Simulation summary

formula & space group & case & method & V/N [A^3/atom] \\
\hline
Fe-Pd-Ni compound FePdNi$_4$ & No. 164 & 2/2 superlattice & GGA-PBEsol & 11.4 \\
Ag-Cu-In compound AgCu$_6$In & No. 187 & - & r²SCAN & 13.4 \\
Sc$_3$Sb$_2$Te & No. 164 & - & r²SCAN & 25.5 \\
Zn-Ga-Mg compound Zn$_2$GaMg & No. 12 & - & HSE & 17.2 \\